Calculated properties

Al1 H8 In1 Na2 [Amm2]; HSE (remark: doubtful: it includes the strain energy of another functional's geometry); mixing enthalpy with respect to Cmcm NaInH4 and Cmcm NaAlH4 2.344 meV atom⁻¹
La4Cu3Ge [Pmm2], +1.6% biaxial strain in the (001) plane; GGA-PBEsol (remark: without LO-TO splitting); highest Γ-point phonon frequency 177 1/cm
Al1 As1 In3 Sb3 [P3m1]; HSE (remark: without LO-TO splitting); highest Γ-point phonon frequency 317 1/cm
Be1 Cd2 S1 Te2 [P6_3mc]; WC (remark: doubtful: it includes the strain energy of another functional's geometry); formation energy per atom -0.43 eV atom⁻¹
Ba3 Ge2 S8 Sr1 [Pm], same cell size and shape as Ba3SrGe2Se8; r²SCAN; lowest zone-center optical phonon frequency (negative if imaginary) -52.24 1/cm; average high-frequency dielectric constant 4.160; polarization-averaged long-wavelength refractive index 2.040
Cu6InSn [P-6m2]; r²SCAN; e-ph resistivity at 300 K (I ∥ ab) 7.545 μΩ cm; phonon resistivity ρ_ph parallel to c at T = 300 K 6.129 μΩ cm; electron-phonon coupling strength λ 0.338; electron mean free path λ (300 K) 13.32 nm
Al1 Ir1 [P3m1], same cell size and shape as NiAl; r²SCAN; DOS within ~0.2 eV of E_F 0.461 states/eV per atom; ħω_p (directional average) 5.773 eV; unscreened plasma energy in the basal plane 6.351 eV; c-axis Drude plasma frequency 4.396 eV; mean ρ_0 × λ over crystal directions 9.289 10⁻¹⁶ Ω m²; in-plane ρ_0 × λ (⊥ c) 7.638 10⁻¹⁶ Ω m²
Ag1 B1 Se1 Te1 [I2_12_12_1]; DFT-LDA; theoretical E_gap 0.89 eV
Sr3As2 [P-3m1]; GGA-PBEsol; atomic volume 31.6 A^3/atom
Ni2 Si2 V1 [I4/mmm]; r2SCAN+rVV10; atomic volume 12.2 A^3/atom
Cu3CdZn2Te6 [P3m1]; TASK; DOS within ~0.4 eV of E_F 0.474 states/eV per atom
beta-BeO, uniaxially strained by +4.5% along [100], zero transverse strain; HSE; theoretical E_gap 8.75 eV [observed: unstrained BeO (P63mc): band gap 10.6 eV]
Al2 In1 Sb3 [I-4m2]; GGA-PBEsol; theoretical E_gap 0.77 eV
Ag2SeI4 [I4/m]; optB88-vdW; formation energy per atom -0.39 eV atom⁻¹
O4 Sb1 Sc1 [Cmmm], uniaxial [010] strain of -1.6%; PET-OMat-S+D3(BJ) (machine-learned potential); energy difference ΔE with respect to the unstrained lattice 2.855 meV atom⁻¹; σ (uniaxial, tension positive) -4.903 GPa
Ga3InAs2Sb2 [Pmm2]; HSEsol; theoretical E_gap 0.27 eV